Simulation summary

## AlB5N6 (space group Amm2), at 4 GPa
rev-vdW-DF2 results
d_max from B to its first coordination shell: 1.540 Å
relative change in volume ΔV/V_0: -8.036 %

## Fe3CoB4 (space group Pm), -2% uniaxial strain along [001]
PBE results
d_max from B to its first coordination shell: 1.816 Å
average transverse strain: 0.655 %